DFT results

formula & symmetry & system & theory & remark & result \\
\hline
α-TeO2 & - & Ni incorporated on the Te sublattice & HSE06 & - & E(3+/1-) - E_VBM 0.67 eV; E_CBM - E(3+/1-) 3.49 eV; E(1-/2-) - E_VBM 0.68 eV; E_CBM - E(1-/2-) 3.48 eV; E(2-/3-) - E_VBM 3.93 eV; E_CBM - E(2-/3-) 0.23 eV \\
AlGaAg2Te4 & I-4 & Si incorporated on the Ga sublattice & r2SCAN+rVV10 with HSE06 band edges & further charges may be stable & zero-phonon line (ZPL) for hole capture at q = -1 1.17 eV; lattice reorganization energy λ (h⁺ capture, initial q = -1) 0.68 eV; emission peak energy for radiative hole capture in charge state -1 0.49 eV; spectral width of the emission at T = 300 K (h⁺ capture, initial q = -1) 0.44 eV \\